La2MnO5 (space group P21/c)
functional: r2SCAN+U
heat of formation: -3.15 eV/atom